compound  space group  case  method  remark  result
CdNa₂SiO₄  C222₁  -  GGA-PBEsol  doubtful  mh* (harmonic average over directions) 3.487 m0
orthorhombic MgSiN2  Pna21  +0.8% biaxial strain in the (001) plane  PBEsol+D3  -  mh* (harmonic average over directions) 1.374 m0
Sb₄S₃Te₃  -  2D sheet, biaxial in-plane strain ε = +0.5%  PBE+D3(BJ)  doubtful  mh* (harmonic average over directions) 0.422 m0
Mo₂SeS₃  -  2D sheet, biaxial in-plane strain ε = -0.8%  GFN1-xTB (tight binding)  -  mh* (harmonic average over directions) 1.478 m0; energy relative to the unstrained structure 1.319 meV per atom; mean normal membrane stress (tension positive) -0.859 N/m
GaInCdSe₄  I-4  (110) biaxial strain, ε = -3%  GGA-PBEsol  -  mh* (harmonic average over directions) 0.203 m0; energy relative to the unstrained structure 12.08 meV per atom; average in-plane normal stress (+ tensile, − compressive) -2.480 GPa
V₂NbTaO₁₀  Pm  uniaxial strain ε = +2% along [010]  revPBE  -  mh* (harmonic average over directions) 2.397 m0
MoW₃Se₆Te₂  P3m1  (0001) biaxial strain, ε = -0.75%  DFT-LDA  -  mh* (harmonic average over directions) 0.963 m0
Al3GaSb2As2  Fmm2  -  GGA-PBE  -  mh* (harmonic average over directions) 0.127 m0
SnTiS₄  P3m1  uniaxial strain ε = -0.75% along [11-20]  PBE+D3(BJ)  doubtful  mh* (harmonic average over directions) 0.234 m0
ZrAl₂PbO₆  P4/mmm  at the lattice parameters of BaAl₂ZrO₆  GGA-PBEsol  doubtful  mh* (harmonic average over directions) 2.194 m0
NbCu₃Se₃S  R3m  -  GGA-PBEsol  -  mh* (harmonic average over directions) 0.569 m0
pretulite (scandium orthophosphate)  -  -  GGA-PBEsol  doubtful  mh* (harmonic average over directions) 2.431 m0
Ti₂CaBaO₆  P4/mmm  uniaxial strain ε = +1% along [001]  GGA-PBE  doubtful  mh* (harmonic average over directions) 1.229 m0
GeSi3  P3m1  +2.4% biaxial strain in the (0001) plane  GLLB-SC  -  mh* (harmonic average over directions) 0.204 m0
aluminum nitride  -  2D sheet  PBEsol+D3(BJ)  -  mh* (harmonic average over directions) 1.464 m0
scandium niobate  P-4m2  -  DFT-LDA  -  mh* (harmonic average over directions) 1.181 m0
GaInLu₂O₆  P-3m1  -  GGA-PBEsol  -  mh* (harmonic average over directions) 0.515 m0
NbGaC₂  P6₃mc  -  GGA-PBE  -  mh* (harmonic average over directions) 0.769 m0; Voigt–Reuss–Hill shear modulus 57.63 GPa; Hill-averaged Young's modulus 153.5 GPa; elastic stiffness constant C11 262.6 GPa; elastic stiffness constant C12 124.8 GPa
zinc blende aluminium phosphide  F-43m  (001) biaxial strain, ε = -0.8%  PBE+D3(BJ)  -  mh* (harmonic average over directions) 0.378 m0; energy relative to the unstrained structure 1.048 meV per atom; average in-plane normal stress (+ tensile, − compressive) -1.056 GPa
yttrium orthoaluminate  P6₃/mmc  at the lattice parameters of InAlO₃  GGA-PBEsol  -  mh* (harmonic average over directions) 1.220 m0
NbLiS₃  R-3  uniaxial strain ε = +0.75% along [1-100]  GGA-PBEsol  -  mh* (harmonic average over directions) 0.809 m0; energy relative to the unstrained structure 0.201 meV per atom; applied uniaxial stress (σ > 0 for tension) 0.534 GPa
S  P3121  -  GGA-PBEsol  -  mh* (harmonic average over directions) 0.879 m0
GeSi₇C₈  Pm  -  TPSS  -  mh* (harmonic average over directions) 0.663 m0
PbSiCl₆  P312  -  PBEsol+D3  -  mh* (harmonic average over directions) 2.207 m0; elastic stiffness constant C11 22.15 GPa; elastic stiffness constant C12 21.41 GPa; elastic stiffness constant C13 2.79 GPa; elastic stiffness constant C33 23.79 GPa
BiY₂SbO₇  Imma  +3.6% shear deformation between [001] and [010]  GGA-PBE  doubtful  mh* (harmonic average over directions) 1.891 m0
CdZn₂Sn₃S₃Se₃  P31m  -  GGA-PBE  doubtful  mh* (harmonic average over directions) 0.411 m0
CsLi3S2  P-3m1  -1% biaxial strain in the (0001) plane  PW91  -  mh* (harmonic average over directions) 2.598 m0
Ge₃Si₃N₈  R-3m  (0001) plane strained biaxially by +1.5%, remaining dimensions unchanged  PBE+D3(BJ)  -  mh* (harmonic average over directions) 0.861 m0; energy relative to the unstrained structure 8.485 meV per atom; average in-plane normal stress (+ tensile, − compressive) 9.758 GPa
Zr₃HfO₈  I-42m  -  GGA-PBE  doubtful  mh* (harmonic average over directions) 1.528 m0
ZnCd₂BeSe₄  Pm  (100) biaxial strain, ε = +1.5%  GGA-PBE  -  mh* (harmonic average over directions) 0.278 m0; energy relative to the unstrained structure 2.920 meV per atom; average in-plane normal stress (+ tensile, − compressive) 1.320 GPa
hafnium titanate  Pmmn  -  GGA-PBEsol  doubtful  mh* (harmonic average over directions) 1.095 m0
Na2YAuF6  Fm-3m  -  GGA-PBE  -  mh* (harmonic average over directions) 2.264 m0